LiAc$_{2}$BiO$_{6}$ [No. 14]
functional: r2SCAN
E$_{f}$: -2.57 eV/atom

CaMgPuN$_{3}$ [No. 11]
functional: r2SCAN
E$_{f}$: -1.19 eV/atom